Simulation summary

Formula & Space group & System & Functional & Volume per atom [Å3/atom] \\
\hline
orthorhombic ordered Sc0.75Al0.25N & Cmmm & +0.8% biaxial strain parallel to (001) & DFT (PBEsol) & 10.7 \\